Simulation summary

Task: estimate the DFT-PBEsol result for Re diffusion along the Rh(111)/Ti-terminated TiN(111) coincidence interface (matched at 16:13 surface cells, rotated by 13.9°, TiN strained by -0.4% and -0.4%) (remark: the same calculation in r2SCAN missed its lab check; an idealized interface; metastable, as the host can rebuild around the defect; not relaxed in its magnetic state).
Answer: relative energy of the substitutional Re–vacancy pair on Rh sites, referenced to the most stable Re state there 1.47 eV